DFT results

At the HSE12s level, a neutral Ni-site vacancy (VNi) in trigonal Ni₂ScP₂ [P-3m1] (30-atom cell) shows a density of states within about 0.4 eV of the Fermi level of 0.551 states/eV per atom.